r2SCAN+rVV10 predicts that VSTe (P2/m) has an E_form of -0.78 eV atom⁻¹.
DFT (r2SCAN) predicts that La₅Bi₄As (No. 71) has a density of states within about 0.2 eV of the Fermi energy of 0.081 states/eV per atom.
DFT (r2SCAN) gives ZrWTi2Si4 (Pmmm) an E_form of -0.32 eV atom⁻¹.
DFT-PBEsol gives Al₄TaC₅ (No. 87) a V/N of 9.9 Å³/atom.
TM gives BaIr₂In₉ (No. 191) a density of states within about 0.4 eV of the Fermi energy of 0.247 states/eV per atom.
hybrid DFT (HSE06) gives ZrTa₂Fe₃ (No. 123) (no spin) a V/N of 14.7 Å³/atom.
hybrid DFT (HSE06) predicts that ordered CdS₀.₅Se₀.₂₅Te₀.₂₅ (No. 121) has an energy relative to the P4̄m2 ordering of -3.438 meV atom⁻¹.
DFT (r2SCAN) predicts that Ag₂VPO₆ (No. 12) (-1% biaxial strain in the (100) plane) (remark: doubtful) has a mh* (harmonic average over directions) of 3.768 m_e.